Computed values

With HSE06, we obtain for a (100)-oriented InNa5S4 surface (space group P21/m) (13.4 Å slab) a mean distance to the nearest neighbour of 2.605 Å, a distance between the film's outermost nuclei of 11.75 Å and a shortest distance between two atoms of 2.420 Å.